At the r²SCAN level, CuZnO2 [P3m1, No. 156] shows a N(E) within ~0.2 eV of EF of 0.633 states/eV per atom and an average electron speed at the Fermi level of 2.246 10⁵ m/s. At the PBE level, a 2D sheet of MgHgCl4 shows an avg. NN distance rNN of 2.573 Å, a vertical distance between the top and bottom atoms of 2.892 Å, a lattice parameter a of 3.797 Å, a b-axis length of 6.692 Å and a mean distance between the mercury site and the 6 closest atoms of 2.712 Å. At the MACE-MPA-0 (machine-learned potential) level, Li2CaSi [P4/mmm, No. 123] (ordered, space group P4/mmm, 33% unlike pairs) shows an atomic volume of 20.7 A^3/atom. According to MACE-MPA-0 (machine-learned potential), Li2PbTa2O7 [I4/mmm] has a ΔHf of -2.59 eV per atom.